We ran GFN1-xTB (tight binding) on Ge$_{5}$Si$_{6}$C$_{5}$ (space group Cm) (at 12 GPa) and found that its V/N is 14.0 Å³/atom.
When molybdenum diselenide (MoSe$_{2}$) (space group Pa-3) (at the lattice parameters of RuSe$_{2}$) is calculated with DFT-PBEsol, the electronic density of states near the Fermi level (within about 0.4 eV) is 0.864 states/eV per atom, the spin polarisation near the Fermi level is 1.16 % and the maximum spin magnetic moment on a single atom is 0.779 μB.